When SnMgO₂ (P4mm) is calculated with LDA, the formation energy from the elements is -2.00 eV atom⁻¹. When MoWO₆ (P4cc) (-0.5% biaxial strain in the (100) plane) is calculated with PBE, the calculated minimum direct band gap is 0.812 eV. When GaAuK₂Cl₆ (Fm-3m) is calculated with PBE+D4 (remark: doubtful: it includes the strain energy of another functional's geometry), the formation energy from the elements is -1.30 eV atom⁻¹. When V₃Ga₃N₈ (P-6) is calculated with PBEsol, the formation energy from the elements is -0.56 eV atom⁻¹. We ran PBEsol+SOC on AuCu3-type Pd₃Mg and found that its electronic density of states near the Fermi level (within about 0.2 eV) is 1.003 states/eV per atom. When TiSiC2 (R3m) (-1% biaxial strain in the (0001) plane) is calculated with PBEsol, the wavenumber of the lowest-lying optical phonon at the Brillouin zone centre (negative if imaginary) is 158.7 cm-1, the one-third of the trace of the high-frequency dielectric tensor is 13.42 and the directionally averaged long-wavelength refractive index is 3.663. When Al₂ScLuO₆ (P2₁/c) is calculated with r2SCAN+D3(BJ), the calculated minimum direct band gap is 3.847 eV. We ran PBEsol on GeSi3C3Sn (C2) (+4.5% biaxial strain in the (001) plane) and found that its atomic volume is 14.7 Å3/atom.